Computed values

(2×1)-reconstructed Si(100) surface with each dimer capped by one OH and one H and all OH on the same side of the row, band of the Si-O stretch of OH bonded to Si (one mode per cell) at the reacting site before the step O-H* + MoO2Cl2 → O-MoO2Cl* + HCl, 1.2 nm² cell | r2SCAN+rVV10 | vibrational frequency in the harmonic approximation: 811 cm^-1 | harmonic frequency with H replaced by D: 820 cm^-1